Crystal, Space group, Case, Theory, Remark, Average outward relaxation of the first-neighbor shell around the defect [Å], max. displacement of host atoms [Å]
tsumoite (BiTe), -, "neutral Te vacancy defect (site 2 of 3), calculated in a cell of 36 atoms", PBE+D3(BJ), -, -0.263, 0.270
C15 ZrFe2, Fd-3m, "neutral Fe-on-Zr antisite, 24-atom cell", DFT (PBE), -, -0.038, 0.131
Fe2Se3O9, P6_3/m, "neutral Fe-on-Se antisite defect, calculated in a cell of 28 atoms", DFT (r2SCAN), not the ground state, 0.096, 0.139
InAlO3, R32, "neutral In-on-Al antisite, 40-atom cell", DFT (PBEsol), -, 0.163, 0.227
HfTiPtSe6, P3m1, "neutral Pt-on-Ti antisite, 36-atom cell", PBE+D3(BJ), -, -0.013, 0.244
Ga2Al2PAs3, P1, "neutral Ga-on-As antisite (site 2 of 3), 32-atom cell", DFT (PBE), -, 0.016, 0.088
Zr6C5N, P-3m1, "neutral Zr vacancy defect (site 3 of 3), calculated in a cell of 36 atoms", DFT (PBEsol), -, 0.121, 0.123
Li4NI, R-3m, "neutral I vacancy defect, calculated in a cell of 24 atoms", DFT (PBE), -, -0.067, 0.086
ordered Cd0.5Zn0.5O, P3m1, "neutral Zn vacancy defect (site 1 of 2), calculated in a cell of 32 atoms", DFT (r2SCAN), -, 0.205, 0.263
IrWO4, I4_1md, "neutral Ir vacancy defect, calculated in a cell of 24 atoms", DFT (r2SCAN), -, 0.116, 0.196
rutile SnO2, P4_2/mnm, "neutral Sn vacancy defect, calculated in a cell of 24 atoms", DFT (PBE), -, 0.096, 0.108
ordered Sn0.5Si0.5O2, P2, "neutral O vacancy defect (site 4 of 6), calculated in a cell of 36 atoms", DFT (PBEsol), -, -0.296, 0.447
ordered Ta1.5Nb0.5O5, Amm2, "neutral O vacancy defect (site 2 of 6), calculated in a cell of 28 atoms", DFT (PBEsol), "doubtful: the cell, or its vacuum, may be too small for this result", 0.406, 0.793
Sn2SiC, R3m, "neutral Sn vacancy defect (4-fold site), calculated in a cell of 28 atoms", DFT-LDA, -, -0.535, 0.685
luzonite-type In0.25Ga0.75As, -, "neutral As vacancy defect, calculated in a cell of 32 atoms", DFT (PBE), -, -0.230, 0.917
ordered Cd0.375Zn0.625S0.5Se0.5, P1, "neutral Cd vacancy defect (site 3 of 3), calculated in a cell of 32 atoms", DFT (PBEsol), -, -0.199, 0.285
ordered Hf0.25Zr0.25Ti0.5N, C2/m, "neutral N vacancy defect (next to 2 Hf, 3 Ti and 1 Zr), calculated in a cell of 32 atoms", DFT (r2SCAN), -, 0.064, 0.107
HfTi2CN2, Imm2, "neutral N vacancy defect (site 2 of 2), calculated in a cell of 30 atoms", DFT (r2SCAN), -, 0.073, 0.095
InSbNi2O6, R3, "neutral Sb vacancy, 40-atom cell", DFT (PBE), not the ground state, 0.234, 0.301
Ge6Si, C2/m, "neutral Ge vacancy defect (site 1 of 6), calculated in a cell of 42 atoms", DFT (PBE), -, -0.351, 0.488
BiPdHf, I4mm, "neutral Hf-on-Bi antisite defect, calculated in a cell of 27 atoms", DFT (PBE), -, -0.083, 0.221
Pt4GeSi3, Pmc21, "neutral Si vacancy (site 2 of 3), 32-atom cell", DFT (PBEsol), -, 0.003, 0.119
Ge-III, -, "neutral Ge vacancy (site 1 of 2), calculated in a cell of 24 atoms", DFT (PBE), -, 0.256, 0.769
ordered Ba0.5Sr0.5Al4, C2/m, "neutral Al vacancy defect (site 2 of 3), calculated in a cell of 30 atoms", DFT (PBE), -, -0.109, 0.216